Calculated properties

Task: estimate the DFT-r2SCAN result for TlCrCl₃ [C2/c, No. 15].
Answer: magnetic moment per atom 0.0 μ_B/atom

Task: estimate the DFT-HSE06 result for Na₂ZnSiS₄ [Pc, No. 7].
Answer: calculated smallest direct gap 4.47 eV

Q: What does DFT-r2SCAN give for LaFeIrSi2 [I-4m2]?
A: The ρ is 8.53 g/cm³, the energy relative to the most stable decomposition products is 28 meV/atom, the cohesive energy per atom is 5.81 eV atom⁻¹ and the electronic DOS g(E_F) is 0.60 per eV per atom.

Q: What does DFT-PBEsol give for Ti2V [P63/mmc]?
A: The volume per atom is 15 Å³/atom.

Q: What does r2SCAN+D4 give for sulvanite Cu₃NbTe₄ [P-43m, No. 215]?
A: The enthalpy of formation is -0.3 eV atom⁻¹.

Task: estimate the DFT-r2SCAN result for GdMg₃Rh₅B [P2/m, No. 10].
Answer: magnetic moment per atom 0.0 μ_B/atom

Task: estimate the HSE06+D3 result for HfSe3 [P21/m].
Answer: enthalpy of formation -1.2 eV atom⁻¹

Task: estimate the DFT-r2SCAN result for NaFeAs [P-62m, No. 189].
Answer: enthalpy of formation -0.2 eV atom⁻¹